Computed values

AgCrP2Se6, 2D sheet | LDA | electron affinity (EA): 4.60 eV
hexagonal WMoTe4 (space group P-6m2, No. 187) | rev-vdW-DF2 (remark: without LO-TO splitting) | highest optical phonon frequency at Γ: 283 cm⁻¹